* bare W(110) slab, surface W atom (bonded to 10 W, and to Ga and C of the adsorbate; 0.1 Å above the adsorbate-free surface's top heavy atom) beside reacted GaEt3 (split into C4H10Ga (on W) and C2H5 (on W)), adsorbed at an areal density of 0.88/nm²: r2SCAN on r2SCAN+rVV10 geometries (remark: other products may be lower) ground-state q_Bader(W) 0.13 e, atoms-in-molecules (AIM) charge on W with the core vacancy present and its charge counted -0.46 e